Crystal; Symmetry; Theory; Result
La2Cu3ZnGe4; P-4m2; r²SCAN; "wavelength (dip in reflectance) 740 nm; reflectance (dip in reflectance) 47 %"
Y3Rh2PdIn3; P-62m, no. 189; r²SCAN; "nearest neighbours (Pd–In) 2.75 Å; nearest neighbours (Rh–In) 2.84 Å; nearest neighbours (Y–Rh) 3.00 Å"